[PBEsol] rutile FeF₂ (#136), neutral vacancy on the F sublattice (V_F), 24-atom host supercell: net spin moment of the cell = 0.911 μB, largest spin moment on one atom = 3.498 μB